formula & symmetry & functional & remark & bulk modulus K [GPa] \\
\hline
CaAl2Te4 & P4/nbm & PET-OMat-S (machine-learned potential) & - & 25 \\
CdGa$_4$O$_7$ & C2/c & DFT-PBEsol & - & 120 \\
Sc6AlN7 & Immm & PET-OMat-S+D3(BJ) (machine-learned potential) & - & 210 \\
LaRu$_2$Si$_2$N & I4/mmm & DFT-PBEsol & - & 183 \\
LaScNi$_4$ & P6/mmm & PET-OMat-S (machine-learned potential) & - & 97 \\
Y$_2$Ge$_2$O$_7$ & P4$_3$2$_1$2 & DFT-PBEsol & - & 144 \\
CoNiCu3 & Cm & DFT-r2SCAN & - & 182 \\
Li$_3$NbO$_4$ & Pmn2$_1$ & SevenNet-0 (machine-learned potential) & - & 57 \\
Sc$_2$CuGa$_2$ & P4/mbm & DFT-PBEsol & - & 95 \\
CaPd$_4$Ga$_6$ & P-6m2 & PET-OMat-S (machine-learned potential) & - & 94 \\
AlIn$_3$AsSb$_3$ & Cm & DFT-PBEsol & - & 48 \\
Ta$_5$TiFe$_2$ & P-4m2 & EAM (force field) & - & 160 \\
Cd$_4$Zn$_4$Te$_3$S$_5$ & Cm & Stillinger-Weber (force field) & - & 70 \\
Ti$_3$Ir$_2$NiGaSi$_2$ & Amm2 & MACE-MPA-0 (machine-learned potential) & - & 160 \\
In$_2$Al$_2$GaP$_4$As & Imm2 & PET-OMAD-S (machine-learned potential) & - & 71 \\
Mn$_2$Sn$_3$O$_8$ & C2/m & MACE-MPA-0 (machine-learned potential) & - & 113 \\
ZrMn6AlInSn4 & P-6m2 & PET-OMat-S (machine-learned potential) & - & 84 \\
Rh3NiGa2 & P4/mmm & DFT-PBEsol & - & 224 \\
Co2PdNi & I-4m2 & EAM (force field) & - & 167 \\
RuRh$_8$ & I4/mmm & PET-OMat-S (machine-learned potential) & - & 250 \\
SrPbScBiO$_6$ & R3 & DFT-PBEsol & - & 124 \\
PdPb$_2$ & I4/mcm & DFT-PBEsol & - & 80 \\
Ga$_2$Al$_3$SbP$_4$ & Cm & MACE-MPA-0 (machine-learned potential) & - & 81 \\
Y5RhAu4 & P4/mmm & DFT-PBEsol & - & 101 \\
K$_2$TaNbO$_6$ & Fm-3m & DFT-HSE06 & - & 208 \\
V2Pt3Pd & Cmmm & MACE-MPA-0 (machine-learned potential) & - & 224 \\
CsCuSe & Cmcm & DFT-PBEsol & - & 16 \\
MgYPt2 & P4/mmm & PET-MAD-S 1.6 (machine-learned potential) & doubtful: it relaxed to a cell whose proportions differ from the given one's by over 8% & 104 \\
Hf$_2$Au$_2$In & P4$_2$/mnm & PET-OMat-S (machine-learned potential) & - & 129 \\
ZrCoNiZn & F-43m & MACE-MPA-0 (machine-learned potential) & - & 147 \\
PtNiCuRu & Imm2 & DFT-r2SCAN & - & 242 \\
Hg$_2$Zn$_3$Se$_2$Te$_3$ & R3m & DFT-PBEsol & - & 51 \\